Simulation summary

Q: What does r²SCAN+rVV10 give for ZrO2 with the monoclinic P21/c structure, Ca acceptors on 6.25% of the cation sublattice, O-site vacancies (3.12%) providing charge compensation (in-plane cell vectors of the polar phase's (001) plane scaled by 0% biaxial strain, own orientation of lowest energy, one special quasi-random Zr30Ca2O62 cell)?
A: The Bader charge of Ca (average) is 1.56 e, the Bader charge of Zr (average) is 2.67 e and the Bader charge of O (average) is -1.34 e.